When CB electrons in In₂S₃TeZn (P1) is calculated with HSE06 + SOC, the highest power factor over relaxation time (300 K) is 1.8 ×10¹⁰ W/(m K² s), the highest power factor over relaxation time (600 K) is 4.8 ×10¹⁰ W/(m K² s) and the highest power factor over relaxation time (900 K) is 11 ×10¹⁰ W/(m K² s).

We ran HSE06 + SOC on CB electrons in AgAl₅Se₈ (P4̄2m) and found that its highest power factor over relaxation time (with a coefficient of at least 100 microvolt per K, 300 K) is 4.5 ×10¹⁰ W/(m K² s) and its highest power factor over relaxation time (with a coefficient of at least 100 microvolt per K, 600 K) is 23 ×10¹⁰ W/(m K² s).